Simulation summary

formula & space group & system & method & result \\
\hline
rhombohedral MgPtB2O6 & R-3 & calculated at 300 K & r2SCAN & cubic-to-harmonic force ratio in percent at classical thermal displacements 12; four-phonon scattering as a percentage of all scattering of heat-carrying phonons 3; percentage of lattice thermal conductivity from wave-like tunnelling 1 \\
Sc3SnC & Pm-3m & Sn 3d5/2 core level & HSE06 & core-level binding energy referenced to the Fermi level 482.40 eV \\
monoclinic NbNa3O4 & C2/m & - & r2SCAN & average phonon frequency of the Na atoms 215 1/cm; average phonon frequency of the Nb atoms 251 1/cm; average phonon frequency of the O atoms 422 1/cm \\
Lu4Zr3O12 & P1 & - & r2SCAN & rms atomic displacement of lutetium per Cartesian direction at 0 K 0.029 Å; rms atomic displacement of zirconium per Cartesian direction at 0 K 0.033 Å; rms atomic displacement of oxygen per Cartesian direction at 0 K 0.054 Å \\